DFT results

When HfI<sub>4</sub> adsorbed on the hydroxylated monoclinic HfO<sub>2</sub> (-111) surface (2.3 terminal OH/nm² and 2.3 bridging OH/nm²) (coverage 0.76 per nm², reacted: split into HfI3 (on Hf and O) and I (on Hf), 1 Hf-I bond opened) is calculated with HSE06-D3//r2SCAN+rVV10 (remark: not checked against measurements; other products may be lower), the adsorption energy of the reacted state relative to the gas-phase molecule (negative if exothermic) is -3.95 eV.
When CF2 adsorbed on Si(111), with one H on each top Si atom (coverage 0.87 per nm², reacted: CHF2 (with H from the surface, on Si)) is calculated with r2SCAN+rVV10 (remark: not checked against measurements; other products may be lower), the adsorption energy of the reacted state relative to the gas-phase molecule (negative if exothermic) is -2.75 eV.
We ran rev-vdW-DF2//r2SCAN+rVV10 on WCl5 adsorbed on bare α-Al2O3(0001) (coverage 0.73 per nm², reacted: split into WCl4 (on Al and O) and Cl (on Al), 1 W-Cl bond opened) (remark: not checked against measurements; other products may be lower) and found that its adsorption energy of the reacted state relative to the gas-phase molecule (negative if exothermic) is -3.18 eV.
We ran ωB97M-V//r2SCAN+rVV10 on atomic Cl adsorbed on α-cristobalite SiO2(101) with 4.9 Si-CH3 per nm² (coverage 0.61 per nm², reacted: on 1 Si, CH3 came loose from the slab, and in the surface 1 Si-C bond opened) (remark: not checked against measurements; other products may be lower) and found that its adsorption energy of the reacted state relative to the gas-phase molecule (negative if exothermic) is -0.97 eV.
We ran vdW-DF2 on WOCl4 adsorbed on Ru(0001), with a quarter layer of O in hcp hollows (2×2) (coverage 0.99 per nm², reacted: split into WOCl3 (on O and Ru) and Cl (on Ru), 1 W-Cl bond opened) (remark: not checked against measurements; other products may be lower) and found that its adsorption energy of the reacted state relative to the gas-phase molecule (negative if exothermic) is -2.14 eV.